Calculated properties

Within DFT (r2SCAN), Zn2Pt3Hf2 (C2/m, no. 12) is found to have a computed electronic band gap Eg with SOC included of 0.00 eV.
Ta4CuS8 (P-1, no. 2) was studied in hybrid DFT (HSE06), where its computed electronic band gap Eg with SOC included equals 0.00 eV.
Ti2IrAl (F-43m) was studied in DFT (r2SCAN), where its computed electronic band gap Eg with SOC included equals 0.00 eV.
Sn4Pt2Sr3 (C2/m, no. 12) was studied in DFT (r2SCAN), where its computed electronic band gap Eg with SOC included equals 0.00 eV.
TiTeS (P2_1/m, no. 11) was studied in hybrid DFT (HSE06), where its computed electronic band gap Eg with SOC included equals 0.00 eV.
Pt15PdMg4 (P4/mmm, no. 123) was studied in DFT (r2SCAN), where its computed electronic band gap Eg with SOC included equals 0.00 eV.
YAuSnTe3 (Cmcm) was studied in r²SCAN+rVV10, where its computed electronic band gap Eg with SOC included equals 0.00 eV.
Bi2Pd9Fe (P4/mmm, no. 123) was studied in DFT (r2SCAN), where its computed electronic band gap Eg with SOC included equals 0.00 eV.